First-principles data

gas-phase reaction Mo(OMe)4 → MoH(OMe)3 + HCHO / r2SCAN-D4//PBE0-D3(BJ) (remark: not checked against measurements; the saddle lies below the separated products; a ground state's spin is unsure; the products need a change of spin) / activation enthalpy at 298 K (one step) 65.6 kJ/mol
gas-phase reaction HfCpCl3 + HOSiH2OSiH2OH → Hf(OSiH2OSiH2OH)Cl3 + CpH, second reactant: a molecular model of a pair of neighbouring silanols; surface modeled: silica / ωB97M-V//ωB97X-D3(BJ) (remark: not checked against measurements; a proton relay through the neighboring OH wasn't searched, and can be far lower; another of the model's groups binds in the highest saddle, which may lie too low) / activation enthalpy at 298 K (from separated reactants, singlet path) 9.9 kJ/mol
gas-phase reaction CrO2Cl2 + HF → CrO2FCl + HCl / ωB97M-V//PBE0-D3(BJ) (remark: not checked against measurements; the barrier from the reactants' complex may be much higher) / activation enthalpy at 298 K (one step, from separated reactants) 70.6 kJ/mol / Gibbs energy of activation at 298 K and 1 bar (one step, from separated reactants) 113 kJ/mol / Gibbs energy of activation at 500 K and 1 bar (one step, from separated reactants) 142 kJ/mol / Gibbs energy of activation at 700 K and 1 bar (one step, from separated reactants) 172 kJ/mol
the gas-phase silylation Mo((CH3)3CN)2(N(CH3)2)2 + SiH4 → Mo((CH3)3CN)2(N(CH3)2)(SiH3) + HN(CH3)2 / PW6B95-D3(BJ)//ωB97X-D3(BJ) (remark: not checked against measurements) / activation enthalpy at 298 K (from separated reactants, singlet path) 120.8 kJ/mol